At the OFR2 level, Hf2Pb (No. 140) shows a D(E) averaged from about 0.2 eV below to about 0.2 eV above E_F of 0.374 states/eV per atom.

At the PBEsol level, Cd4SSeTe2 (No. 8) shows a bulk modulus K of 47 GPa.

According to PBEsol, TaTiGeSi3 (C2) has a bulk modulus K of 167 GPa.

At the PBEsol level, KLa2NbO6 (No. 12) ((010) in-plane biaxial strain of +1.5%) shows a minimum optical phonon frequency ω_min at the Γ point (imaginary modes negative) of 88.75 cm⁻¹.